Computed values

According to r²SCAN, SnPb3STe3 (P3m1, #156) has an enthalpy of formation of -0.30 eV atom⁻¹.

In experiments on SiO2 (amorphous), the electron mass is 0.5 m_e (film, tunnelling effective mass, thermally grown thin oxide, Fowler-Nordheim tunnelling). At the PBEsol level, silicon(IV) oxide (SiO2) (Ama2, #40) (at 8 GPa) shows an average electron effective mass of 0.50 mₑ.